Q: What does PBEsol give for vacancy-mediated Sn diffusion on the Si sublattice in 4H-carborundum (space group P6_3mc) (path: the lowest for long-range travel within one plane, charge 0) (remark: a rival form or path lies close; the supercell may bias an open shell's anisotropy; not checked against measurements)?
A: The slope of the migration barrier with tensile biaxial strain in the (001) plane is -335 meV/%, the slope of the migration barrier with tensile strain under uniaxial stress along [100] (minimum over orientations) is -194 meV/% and the slope of the migration barrier with tensile strain under uniaxial stress along [100] (maximum over orientations) is -27 meV/%.

Q: What does r2SCAN give for Fe migration by the interstitial mechanism in HfO2 (space group Pca21) (path: the lowest for long-range travel along one line, charge 0) (remark: the supercell may bias an open shell's anisotropy; not checked against measurements)?
A: The slope of the migration barrier with tensile biaxial strain in the (001) plane is -71 meV/% and the slope of the migration barrier with tensile strain under uniaxial stress along [100] is -55 meV/%.